DFT results

| formula | symmetry | theory | remark | ω_max(Γ) [cm^-1] |
|---|---|---|---|---|
| Sc3NiAu2 | P-3m1 | PBEsol | without LO-TO splitting | 241 |
| Ti4Ta4W3 | C2/m | PBEsol | without LO-TO splitting | 237 |
| Hf3TiS5Se3 | Cm | rVV10 | without LO-TO splitting | 314 |
| TaPt8 | I4/mmm | PBEsol | without LO-TO splitting | 180 |
| Mg3RhCu2 | P-3m1 | PET-OMAD-S (machine-learned potential) | without LO-TO splitting | 296 |
| Ag2NiGaF8 | Cmmm | SevenNet-0 (machine-learned potential) | without LO-TO splitting | 466 |
| In2SeS | P2/m | PBEsol | without LO-TO splitting | 300 |
| Hf3TaNi2 | Fmm2 | PBEsol | without LO-TO splitting | 263 |
| Sr3SSe2 | P-3m1 | PBEsol | without LO-TO splitting | 231 |
| perovskite RbCuF3 | I4/mcm | PBEsol | without LO-TO splitting | 462 |
| Na2HgSnSe4 | I-4 | PET-OMAD-S (machine-learned potential) | without LO-TO splitting | 230 |
| ZrTiSnS6 | R3 | rVV10 | without LO-TO splitting | 326 |
| Pb2SnSTe2 | P-3m1 | SevenNet-l3i5 (machine-learned potential) | without LO-TO splitting | 181 |
| VFePt2 | Pmmn | SevenNet-l3i5 (machine-learned potential) | without LO-TO splitting | 217 |
| CaAuInGa | C2/m | PET-OMat-S (machine-learned potential) | without LO-TO splitting | 184 |
| NiAgCu2 | R3m | EAM (force field) | without LO-TO splitting | 254 |